Task: estimate the LAK on r2SCAN geometries result for an O atom (bonded to 2 In and 1 Ga; to 2 In, 1 Ga and 1 Zn without the defect; 3.72 Å from the defect) at interstitial H (charge -1; as a hydroxyl; nearest metals In at 2.6 Å, Ga at 2.8 Å, In at 2.9 Å, Ga at 3.0 Å and In at 3.1 Å) in amorphous 2:3:1 indium-gallium-zinc oxide (remark: such values missed their lab check; a learned potential made the glass; metals trap two of the electrons, and in HSE06 such forms are almost never as stable as charge +1; includes a lasting rearrangement of the glass).
Answer: ¹⁷O quadrupolar coupling constant C_Q 5.19 MHz

Q: What does ωB97X-D3(BJ) give for gaseous TaH4Br?
A: The dipole moment μ is 1.39 D.

Task: estimate the r2SCAN on HSE06 geometries result for a Sc-on-Mg substitution adjacent to a Sc-on-Mg substitution in periclase (magnesia) (charge +1, spin 1/2, about D2h symmetry, nucleus: O with 6 Mg at 2.09 to 2.10 Å, 4.71 Å from the atom with the most spin, mean of 2 alike).
Answer: nuclear quadrupole coupling constant of ¹⁷O 0.31 MHz and N↑ − N↓ in the atom's Voronoi cell 0.002 electrons

Q: What does HSE give for interstitial H in amorphous In-Ga oxide (In:Ga = 1:2) (180-atom sample no. 7, Fermi level at the conduction band minimum, against ½H2) (remark: a learned potential made the glass; not checked against measurements)?
A: The E<sub>f</sub> at the most stable site (q = +1) is -0.92 eV.

Task: estimate the GGA-PBEsol result for dimolybdenum carbide (Pbcn) (ζ-Fe<sub>2</sub>N structure, a < c < b, shear along [100] on (010), remaining stresses relaxed to zero) (remark: the same calculation in r2SCAN missed its lab check; in r2SCAN an instability sets in before the peak).
Answer: theoretical shear strength at the first true-stress peak 29.2 GPa

Task: estimate the DD-PBE0 on HSE06 geometries result for a C-on-N substitution adjacent to a Ca-on-Al substitution in wurtzite aluminum nitride (charge -1, spin 1/2, about C3v symmetry, nucleus: N with 3 Al at 1.82 to 1.84 Å and 1 Ca at 2.19 Å, 3.59 Å from the atom with the most spin, mean of 3 alike).
Answer: a<sub>iso</sub>(¹⁴N) 0.44 MHz, dipolar hyperfine coupling T of ¹⁴N (A∥ = A<sub>iso</sub> + 2T) 0.31 MHz, e²Qq/h (¹⁴N) -1.19 MHz and N↑ − N↓ in the atom's Voronoi cell 0.004 electrons

Q: What does PBEsol on HSE06 geometries give for an Al-on-Hf substitution adjacent to a W-on-Hf substitution in ordered Hf<sub>0.5</sub>Zr<sub>0.5</sub>O<sub>2</sub> (Pc) (polar orthorhombic phase, Hf and Zr in alternate (001) planes, charge -1, spin 1, about C1 symmetry, nucleus: Zr with 7 O at 2.02 to 2.34 Å, 3.41 Å from the atom with the most spin) (remark: not checked against measurements)?
A: The e²qQ/h (⁹¹Zr) is -29.4 MHz.

Task: estimate the HSE result for interstitial C in the Si<sub>4</sub>O<sub>5</sub>N<sub>2</sub>/Si(001) interface region (0.7 Å into the Si from interface 2, bonded to 1 H + 3 Si at charge +2, bonded to 3 Si at charge -2) (remark: one site in one model; its rebonding leaves an atom further out short of a bond).
Answer: total spin magnetic moment (q = -2) 0.00 μB, shortest bond distance from the C atom, to a neighbouring Si, charge state -2 1.790 Å and q<sub>IAO</sub>(C), charge state -2 -1.15 e

Task: estimate the r2SCAN on r2SCAN+rVV10 geometries result for the adsorbed product of the step O-H* + SiH2Cl2 → O-SiH2Cl* + HCl on hydroxylated monoclinic ZrO2(-111), with 4.5 bridging OH per nm² (coverage 0.75 per nm²) (remark: the product may have lower forms).
Answer: adsorbate-induced vacuum level shift relative to the adsorbate-free surface 0.54 eV

Q: What does r2SCAN+rVV10 give for Hf<sub>0.5</sub>Zr<sub>0.5</sub>O<sub>2</sub>:Al,H (P21/c monoclinic) with 6.25% cation-site Al and 3.12% anion-site H (relaxed lattice parameters and positions (zero stress), one Hf<sub>15</sub>Zr<sub>15</sub>Al<sub>2</sub>O<sub>62</sub>H<sub>2</sub> SQS, no configurational averaging) (remark: not checked against measurements)?
A: The K<sub>VRH</sub> is 192 GPa and the shear modulus (Voigt–Reuss–Hill average) is 93 GPa.

Q: What does r2SCAN+rVV10 on r2SCAN geometries give for cleavage along a (001) plane doped with Sn at Si sites in molybdenum disilicide (I4/mmm) (C11b, Sn areal density 2.44 atoms/nm², i.e. 1 per 4 primitive cells of the cleavage plane, no net charge, cleavage between layers separated by 1.33 Å, symmetric Si termination) (remark: not checked against measurements)?
A: The change in work of separation per Sn solute atom vs. the undoped crystal, without surface relaxation is -1.53 eV, the critical stress σ<sub>c</sub> for rigid cleavage, estimated at the r²SCAN peak-stress opening is 32.1 GPa and the relative change in cohesive strength vs. the pure crystal (estimated at the r2SCAN peak-stress separation) is -11.7 %.

Task: estimate the B2GP-PLYP-D3(BJ)//ωB97X-D3(BJ) result for the gas-phase dissociative ionization e⁻ + Mg(EtCp)(NH2) → Mg(NH2)⁺ + EtCp + 2 e⁻ (remark: not checked against measurements).
Answer: 0 K thermochemical limit for the reaction 10.63 eV

Task: estimate the LAK on r2SCAN geometries result for an O atom (bonded to 2 In and 1 Ga; 3.82 Å from the defect) at interstitial H (charge -1; as H on metal; nearest metals Ga at 1.7 Å, In at 1.8 Å, Zn at 3.0 Å, In at 3.0 Å and Zn at 3.1 Å) in amorphous In-Ga-Zn oxide (In:Ga:Zn = 2:1:2) (remark: such values missed their lab check; a learned potential made the glass; usually not the lowest form at this charge; includes a lasting rearrangement of the glass).
Answer: ¹⁷O quadrupolar coupling constant C_Q 4.64 MHz

Task: estimate the rev-vdW-DF2 result for an ordered monolayer of the carboxylic acid C9H18O2 (R-COOH → RCOO* + H*, R = octyl, H* on a surface anion) on uncoated beta-Ga<sub>2</sub>O<sub>3</sub>(010) (4.37 molecules per square nanometre, with 3 in the computational cell) (remark: this kind of calculation missed its lab check; such changes were mostly too negative).
Answer: Φ<sub>coated</sub> − Φ<sub>uncoated</sub> (step in E<sub>vac</sub> at zero band bending) -1.93 eV

Q: What does rev-vdW-DF2 give for Cu(100) with subsurface interstitial H (6 H adatoms per cell (10.2 nm⁻²), the most weakly bound one moved to its preferred site between 2.15 and 4.3 Å deep while the rest remain adsorbed) (remark: metastable, as a structure with another adatom moved lies lower)?
A: The greatest distance moved by a host atom under the combined influence of the cell's H atoms is 0.17 Å and the substrate distortion energy E<sub>dist</sub> per cell from all hydrogen atoms combined is 0.24 eV.

Task: estimate the rev-vdW-DF2//r2SCAN+rVV10 result for the removal of one surface atom as SnF4(g) on clean rutile SnO<sub>2</sub>(110) surface after O → 2 F exchange at 2.3 O sites per nm² (1.29 nm² slab cell) (remark: not checked against measurements; an upper bound; sensitive to the slab's thickness).
Answer: removal energy at the easiest site found, with any ligands taken from the surface 5.64 eV